{"formula": "B2 BeNi", "xc": "LAK", "mean atomic volume [Å^3/atom]": 8.9}
{"formula": "Al3B5N8", "sg": "Cm, No. 8", "case": "+2% uniaxial strain along [100]", "xc": "PBEsol+D3(BJ)", "me* [m_0]": 0.40}
{"formula": "SnCd3O4", "sg": "P3m1", "xc": "PBE", "remark": "doubtful: it includes the strain energy of another functional's geometry", "formation energy [eV atom⁻¹]": -0.98}
{"formula": "Mn3TeO6", "sg": "R-3, No. 148", "case": "-1% uniaxial strain along [11-20]", "xc": "PBEsol", "magnetic moment [Bohr magnetons per atom]": 1.50}